{"compound": "YInO3", "space_group": "Pna2_1", "method": "r2SCAN", "formation energy from the elements [eV per atom]": -2.8}
{"compound": "MgHg2Cd2S5", "space_group": "Imm2", "method": "PET-OMAD-S (machine-learned potential)", "formation energy from the elements [eV per atom]": -0.6}
{"compound": "V2GaC", "space_group": "R3m", "method": "r²SCAN+SOC", "formation energy from the elements [eV per atom]": -0.6}
{"compound": "Li4H2O2BrCl", "space_group": "Pm", "method": "PBEsol", "formation energy from the elements [eV per atom]": -1.6}
{"compound": "ordered In0.25Ga0.5Al0.25", "space_group": "R-3m", "method": "r2SCAN", "formation energy from the elements [eV per atom]": 0.1}
{"compound": "Zr2B", "space_group": "R3m", "method": "HSE06", "remark": "doubtful: it includes the strain energy of another functional's geometry", "formation energy from the elements [eV per atom]": -0.5}
{"compound": "Zn2NiSi", "space_group": "P63/mmc", "method": "r²SCAN+rVV10", "formation energy from the elements [eV per atom]": -0.2}
{"compound": "TiNb2Si6", "space_group": "C222", "method": "WC", "remark": "doubtful: it includes the strain energy of another functional's geometry", "formation energy from the elements [eV per atom]": -0.6}
{"compound": "PbNbNO2", "space_group": "I4cm", "method": "TM", "formation energy from the elements [eV per atom]": -1.6}
{"compound": "In2SMoO8", "space_group": "Cmmm", "method": "PBEsol", "formation energy from the elements [eV per atom]": -1.4}
{"compound": "Ga2AlPAs2", "space_group": "Imm2", "method": "OFR2", "remark": "doubtful: it includes the strain energy of another functional's geometry", "formation energy from the elements [eV per atom]": -0.5}
{"compound": "La2NiPdMn2Ge4", "space_group": "C222", "method": "MACE-MPA-0 (machine-learned potential)", "formation energy from the elements [eV per atom]": -0.7}
{"compound": "Fr2K2OI2", "space_group": "I4/mmm", "method": "LDA", "remark": "doubtful: it includes the strain energy of another functional's geometry", "formation energy from the elements [eV per atom]": -1.6}
{"compound": "Na4RaP2", "space_group": "R-3m", "method": "PBEsol+SOC", "remark": "doubtful: it includes the strain energy of another functional's geometry", "formation energy from the elements [eV per atom]": -0.5}
{"compound": "W2TiMoTe8", "space_group": "P3m1", "method": "vdW-DF-cx", "remark": "doubtful: it includes the strain energy of another functional's geometry", "formation energy from the elements [eV per atom]": -0.2}
{"compound": "LaCu4In2", "space_group": "I4/mmm", "method": "PET-MAD-S 1.6 (machine-learned potential)", "formation energy from the elements [eV per atom]": -0.2}
{"compound": "LaNbO4", "space_group": "I41/a", "method": "MACE-MPA-0 (machine-learned potential)", "formation energy from the elements [eV per atom]": -3.3}
{"compound": "Ti5Mo3", "space_group": "P4/mmm", "method": "LDA", "formation energy from the elements [eV per atom]": -0.1}
{"compound": "Na3ZnF6", "space_group": "R3", "method": "SevenNet-l3i5 (machine-learned potential)", "formation energy from the elements [eV per atom]": -2.4}
{"compound": "Ba2Pt2RhAuB4", "space_group": "C222", "method": "LDA", "formation energy from the elements [eV per atom]": -0.2}
{"compound": "ordered InAs0.25Sb0.75", "space_group": "P3m1", "method": "vdW-DF-cx", "remark": "doubtful: it includes the strain energy of another functional's geometry", "formation energy from the elements [eV per atom]": 0.0}
{"compound": "Zr2CB", "space_group": "P4mm", "method": "vdW-DF2", "formation energy from the elements [eV per atom]": -0.7}
{"compound": "BaLaIr2Ge2", "space_group": "P4mm", "method": "PET-OMAD-S (machine-learned potential)", "formation energy from the elements [eV per atom]": -0.7}
{"compound": "Cu2MnSbS4", "space_group": "I-42m", "method": "MACE-MPA-0 (machine-learned potential)", "formation energy from the elements [eV per atom]": -0.3}